First-principles data

optB88-vdW//rev-vdW-DF2 gives the RhCl(CO)2 + O → RhCl(CO) + CO2 reaction with all species adsorbed on Rh(100) (remark: this method puts whole depositions too far uphill) a reaction energy (each species adsorbed separately) of 0.36 eV.
r2SCAN+rVV10//rev-vdW-DF2 gives the reaction Co(CH2CHCH2)(CO)3* → Co(CH2CHCH2)(CO)2* + CO* on Co/Si-terminated CoSi(100) precovered with 15.4 H per nm² (slab cell with a surface area of 1.56 nm²) (remark: the same calculation in rev-vdW-DF2 missed its lab check on clean surfaces' barriers; the slab's lower magnetic state isn't used; the clean surface's value is doubtful) an energy of the transition state less that on the clean surface, both relative to the gas of 1.44 eV.